Simulation summary

crystal, symmetry, system, functional, remark, isotropic ²⁷Al hyperfine coupling a [MHz], axial ²⁷Al hyperfine coupling b (A∥ = a + 2b) [MHz]
aluminum nitride, -, "Ti-on-Al substitution next to a Ca-on-Al substitution, charge +1, spin 1/2, about C1 symmetry, nucleus: Al with 4 N at 1.85 to 1.90 Å, 1.9 Å from the atom with the most spin, the higher in isotropic coupling's size of 2 such", r2SCAN on HSE06 geometries, the isotropic part lacks core polarization, -26.6, 0.57
α-Al2O3, R-3c, "Mg on Al's site next to Y on Al's site, charge 0, spin 1/2, about C1 symmetry, nucleus: Al with 6 O at 1.85 to 1.98 Å, 1.87 Å from the atom with the most spin", DFT-HSE06, the isotropic part lacks core polarization, -15.9, 0.84
MgO, Fm-3m, "Al on Mg's site next to a vacancy of Mg, charge 0, spin 1/2, about Cs symmetry, nucleus: Al with 6 O at 1.91 to 2.06 Å, part of the defect, 3.58 Å from the atom with the most spin", PBEsol on HSE06 geometries, "HSE06, which gave the structure, may spread the hole too far; its structure isn't quite that of the measured centre; the isotropic part lacks core polarization", -1.61, 0.23
ordered Hf0.5Zr0.5O2, Pc, "W-on-Hf substitution next to an Al-on-Hf substitution, polar orthorhombic phase, Hf and Zr in alternate (001) planes, charge -1, spin 1, about C1 symmetry, nucleus: Al with 6 O at 1.89 to 2.13 Å, part of the defect, 3.72 Å from the atom with the most spin", r2SCAN on HSE06 geometries, the isotropic part lacks core polarization, 4.29, 0.55